{"formula": "(111)-oriented bixbyite In₂O₃ with a bare surface", "case": "surface In atom (bonded to 5 O, and to I of the adsorbate; 1.0 Å below the adsorbate-free surface's top heavy atom) beside reacted SiH2I2 (split into H2ISi (on O) and I (on In)), areal coverage of 0.56 per square nanometer", "xc": "PBEsol ΔSCF on r2SCAN+rVV10 geometries", "remark": "its lab check passed, but had no case like this; its calibration, in a metal, may not carry over; other products may be lower", "In 3d5/2 core-level binding energy (CLBE, from the surface's pre-adsorption vacuum level, aligned to one measured peak) [eV]": 449.47}